Calculated properties

Task: estimate the r²SCAN+rVV10 result for NF3-adsorbed hydroxylated bixbyite In2O3 (111) surface, 3.4 bridging OH groups/nm² (coverage 0.56 per nm², reacted: split into NO (with O from the surface, on O) and 3 × F (on In), 3 F-N bonds opened) (remark: not checked against measurements; other products may be lower).
Answer: reactive chemisorption energy, gas-phase reference (negative = exothermic) -5.50 eV